DFT results

We ran transition-state theory on rev-vdW-DF2//r²SCAN+rVV10 on diethyl disulfide adsorbed on non-crystalline SiO2 with 4.1 surface OH groups per square nanometer (1.45 nm² periodic slab model) (remark: not checked against measurements; one patch of a glass that a learned potential made; the slab has a lower form) and found that its activation energy of non-dissociative desorption at 250 °C (Arrhenius) is 0.89 eV, its log10 of the first-order rate constant for molecular desorption in s⁻¹ at 150 °C is 6.3, its log10 of the first-order rate constant for molecular desorption in s⁻¹ at 250 °C is 8.4, its log10 of the first-order rate constant for molecular desorption in s⁻¹ at 350 °C is 9.7 and its log10 of the first-order rate constant for molecular desorption in s⁻¹ at 450 °C is 10.7.